Formula & Space group & Functional & Remark & Excess enthalpy over a mechanical mixture of P63/mmc ScZrIn and P63/mmc ScTiIn [meV per atom] \\
\hline
Sc2ZrTiIn2 & P-3m1 & HISS & doubtful: the reference from which the result counts may be unsound & -34.67 \\